Computed values

crystal; symmetry; functional; elastic constant C44 [GPa]; Drude plasma energy ħω_p averaged over directions [eV]; (ρλ)_avg over directions [10⁻¹⁶ Ω m²]; Poisson's ratio from the Hill-averaged bulk and shear moduli; polycrystalline longitudinal elastic wave velocity vl [km/s]; polycrystalline shear wave velocity [km/s]
cubic ZrTiMoCu; F-43m; PBEsol; 68.99; 4.602; 9.705; 0.338; 5.487; 2.712